| Crystal | Symmetry | Method | Average volume per atom [Å³ per atom] |
|---|---|---|---|
| CdClF | R-3m | rev-vdW-DF2 | 19 |
| hexagonal Sr₂Pd₂SiP | P6̄m2, hexagonal | DFT-r2SCAN | 23 |
| Be2B2C | R-3m | DFT-r2SCAN | 7 |
| Li3Al2 | R-3m | DFT-r2SCAN | 16 |